Calculated properties

Within DFT-PBE, the (010) AgSe surface (C2/c, no. 15) (4.1 Å thick layer) (remark: doubtful: it includes the strain energy of another functional's geometry) is found to have a specific surface energy of 0.5 J m-2.
Within PET-OMAD-S (machine-learned potential), the (110) face-centered cubic gold surface (5.7 Å thick layer) is found to have a specific surface energy of 1.2 J m-2. Experimentally, Au (fcc, Fm-3m) has a mean surface energy of 1.4 J/m².
the (100) WTiO4 surface (I-4m2, no. 119) (5.8 Å thick layer) was studied in WC, where its specific surface energy equals 1.6 J m-2.
Within PET-OMAD-S (machine-learned potential), the (100) MgZnHgTe3 surface (Imm2, no. 44) (6.7 Å thick layer) is found to have a specific surface energy of 0.3 J m-2.
Within MACE-MPA-0 (machine-learned potential), the (110) tin disulfide surface (I-42d, no. 122) (10.9 Å thick layer) is found to have a specific surface energy of 0.4 J m-2.
The (100) surface of SnSiO4 (I-4) (13.1 Å film) was studied in MACE-MPA-0 (machine-learned potential), where its specific surface energy equals 0.7 J m-2.
Within DFT-PBE, the (11-20) surface of TiAl (P-6m2) (8.5 Å film) (remark: doubtful: it includes the strain energy of another functional's geometry) is found to have a specific surface energy of 1.5 J m-2.
Within PBE+rVV10L, the (11-20) InAlPAs surface (R3m, no. 160) (4.0 Å thick layer) (remark: doubtful: it includes the strain energy of another functional's geometry) is found to have a specific surface energy of 0.6 J m-2.
the (11-20) MgZnO2 surface (P3m1, no. 156) (6.5 Å thick layer) was studied in DFT-PBE (remark: doubtful: it includes the strain energy of another functional's geometry), where its specific surface energy equals 1.1 J m-2.
Within PET-OMat-S (machine-learned potential), the (10-10) ZrTa2C3 surface (P-3m1, no. 164) (8.3 Å thick layer) is found to have a specific surface energy of 3.3 J m-2.
the (100) Al5P4As surface (Imm2, no. 44) (3.9 Å thick layer) was studied in DFT-r2SCAN, where its specific surface energy equals 0.8 J m-2.
Within SevenNet-l3i5 (machine-learned potential), the (11-20) surface of Zn4SSeTe2 (P3m1) (10.2 Å film) is found to have a specific surface energy of 0.2 J m-2.
The (11-20) surface of SrSi2 (R-3m) (7.8 Å film) was studied in PET-MAD-S 1.6 (machine-learned potential), where its specific surface energy equals 1.0 J m-2.
Within DFT-PBEsol, the (010) InAl3AsBi3 surface (Cm, no. 8) (4.4 Å thick layer) is found to have a specific surface energy of 0.4 J m-2.
the (010) FeB-type titanium monosilicide surface (Pnma, no. 62) (7.2 Å thick layer) was studied in DFT-PBEsol, where its specific surface energy equals 2.2 J m-2.
the (100) In2S2Se surface (C2, no. 5) (14.8 Å thick layer) was studied in PET-OMat-S (machine-learned potential), where its specific surface energy equals 0.2 J m-2.